DFT results

CsCl-type thallous fluoride | PBE | magnetic moment: 0.0 μB per atom
wolframite indium orthoniobate | PBE | magnetic moment: 0.0 μB per atom
rhombohedral MnRbF4 in R-3, rhombohedral | r2SCAN+U | magnetic moment: 0.7 μB per atom
trigonal EuB4O6F2 in P-3, trigonal | r²SCAN (remark: the magnetic order is undecided) | magnetic moment: 0.5 μB per atom